compound, symmetry, theory, result
C7H13ClN2O, P-1, r2SCAN+rVV10 shifted to the HSE06 gap, refractive index at 589 nm (at 26° from b) 1.59; refractive index at 589 nm (at 39° from c) 1.63; refractive index at 589 nm (at 34° from a) 1.98
LaMgH5, Cmcm, r2SCAN shifted to the HSE06 gap, refractive index at 589 nm (along a) 2.62; refractive index at 589 nm (along b) 2.52; refractive index at 589 nm (along c) 2.65
Tl2CeSbS4, Imma, r2SCAN+rVV10 shifted to the HSE06 gap, refractive index at 589 nm (along a) 3.83; refractive index at 589 nm (along b) 3.84; refractive index at 589 nm (along c) 3.82
C12H17KO, P21, r2SCAN+rVV10 shifted to the HSE06 gap, refractive index at 589 nm (along b) 1.64; refractive index at 589 nm (at 23° from a) 1.71; refractive index at 589 nm (at 13° from c) 1.76
LuCrPoO₆, P3̄1c, r2SCAN shifted to the HSE06 gap, refractive index at 589 nm (across c) 4.03; refractive index at 589 nm (along c) 2.32
Tl₃Mg₂SnCl₉, P3̄m1, r2SCAN+rVV10 shifted to the HSE06 gap, refractive index at 589 nm (across c) 2.01; refractive index at 589 nm (along c) 2.03
C12H10Cl2HgN4, P-1, r2SCAN+rVV10 shifted to the HSE06 gap, refractive index at 589 nm (at 21° from c) 1.77; refractive index at 589 nm (at 48° from b) 1.88; refractive index at 589 nm (at 37° from a) 1.98
K₂Pb₃(CO₃)₃F₂, P6₃/mmc, r2SCAN+rVV10 shifted to the HSE06 gap, refractive index at 589 nm (across c) 1.94; refractive index at 589 nm (along c) 1.76
Ac₅Ru₂O₁₂, C2/m, r2SCAN shifted to the HSE06 gap, refractive index at 589 nm (along b) 0.88; refractive index at 589 nm (along c) 2.19; refractive index at 589 nm (perpendicular to the bc plane) 2.49
CaYV₂O₆, Pc, r2SCAN+U shifted to the HSE06 gap, refractive index at 589 nm (nearly perpendicular to the ab plane) 2.33; refractive index at 589 nm (along b) 4.07; refractive index at 589 nm (at 3° from a) 4.88
CsRb₂GaAs₂, Ibam, r2SCAN+rVV10 shifted to the HSE06 gap, refractive index at 589 nm (along a) 2.76; refractive index at 589 nm (along b) 2.88; refractive index at 589 nm (along c) 3.22
Cs₂YPuS₄, P2/m, r2SCAN+rVV10 shifted to the HSE06 gap, refractive index at 589 nm (nearly perpendicular to the ab plane) 2.25; refractive index at 589 nm (at 4° from a) 2.46; refractive index at 589 nm (along b) 2.54
ZnTlSb, Pnma, r2SCAN shifted to the HSE06 gap+SOC, refractive index at 589 nm (along a) 6.00; refractive index at 589 nm (along b) 5.19; refractive index at 589 nm (along c) 6.18
BiMnSe₂Cl, C2/m, r2SCAN+rVV10 shifted to the HSE06 gap, refractive index at 589 nm (at 25° from c) 3.01; refractive index at 589 nm (at 32° from b) 3.63; refractive index at 589 nm (at 38° from a) 3.70
Ra2NiTe3O12, R-3m, r2SCAN+U shifted to the HSE06 gap, refractive index at 589 nm (across c) 1.95; refractive index at 589 nm (along c) 2.02
Fr2NiSe2, Immm, r2SCAN+rVV10 shifted to the HSE06 gap, refractive index at 589 nm (along a) 2.93; refractive index at 589 nm (along b) 2.44; refractive index at 589 nm (along c) 2.23
BaCuCmSe₃, Cmcm, r2SCAN+rVV10 shifted to the HSE06 gap, refractive index at 589 nm (along a) 2.90; refractive index at 589 nm (along b) 2.78; refractive index at 589 nm (along c) 2.91
BaHgPaBr₆, P3̄1c, r2SCAN+rVV10 shifted to the HSE06 gap, refractive index at 589 nm (across c) 1.83; refractive index at 589 nm (along c) 1.81
SrNdIO₆, P3̄1c, r2SCAN shifted to the HSE06 gap, refractive index at 589 nm (across c) 1.86; refractive index at 589 nm (along c) 1.76
CaGdCuTeSe₂, Cmcm, r2SCAN+rVV10 shifted to the HSE06 gap, refractive index at 589 nm (along a) 3.01; refractive index at 589 nm (along b) 3.00; refractive index at 589 nm (along c) 3.11
ScAsO₃, R3m, r2SCAN shifted to the HSE06 gap, refractive index at 589 nm (across c) 1.99; refractive index at 589 nm (along c) 1.89
MgCrO₄, C2/m, r2SCAN shifted to the HSE06 gap, refractive index at 589 nm (at 33° from a) 2.11; refractive index at 589 nm (along b) 2.16; refractive index at 589 nm (at 47° from c) 2.20
Ba₂Cu₂Cm₂Ti₂O₁₁, P4/mmm, r2SCAN shifted to the HSE06 gap, refractive index at 589 nm (across c) 2.54; refractive index at 589 nm (along c) 2.20
defect chalcopyrite HgGa₂Te₄, -, r2SCAN+rVV10 shifted to the HSE06 gap, refractive index at 589 nm (across c) 3.76; refractive index at 589 nm (along c) 3.87
C₁₆H₁₄N₂O, P1̄, r2SCAN+rVV10 shifted to the HSE06 gap, refractive index at 589 nm (at 22° from c) 1.73; refractive index at 589 nm (at 40° from b) 1.84; refractive index at 589 nm (at 52° from b) 1.96
C₁₄H₁₁Cl₂NO, Cc, r2SCAN+rVV10 shifted to the HSE06 gap, refractive index at 589 nm (at 5° from c) 1.76; refractive index at 589 nm (along b) 1.84; refractive index at 589 nm (nearly perpendicular to the bc plane) 1.94
VHTe₂, R3m, r2SCAN+rVV10 shifted to the HSE06 gap, refractive index at 589 nm (across c) 5.14; refractive index at 589 nm (along c) 4.27
Ca2SiS4, Fddd, r2SCAN shifted to the HSE06 gap, refractive index at 589 nm (along a) 2.16; refractive index at 589 nm (along b) 2.17; refractive index at 589 nm (along c) 2.15
K3Tl3HgBr8, R-3m, r2SCAN+rVV10 shifted to the HSE06 gap, refractive index at 589 nm (across c) 1.92; refractive index at 589 nm (along c) 1.97
Ba₅P₂OSe, Cmc2₁, r2SCAN+rVV10 shifted to the HSE06 gap, refractive index at 589 nm (along a) 2.88; refractive index at 589 nm (along b) 3.06; refractive index at 589 nm (along c) 2.95
Hf₂Pd₂AlSb, I4̄2d, r2SCAN shifted to the HSE06 gap, refractive index at 589 nm (across c) 4.77; refractive index at 589 nm (along c) 5.00
alpha-HC(NH2)2SnI3, Amm2, r2SCAN shifted to the HSE06 gap, refractive index at 589 nm (along a) 3.10; refractive index at 589 nm (along b) 3.05; refractive index at 589 nm (along c) 2.99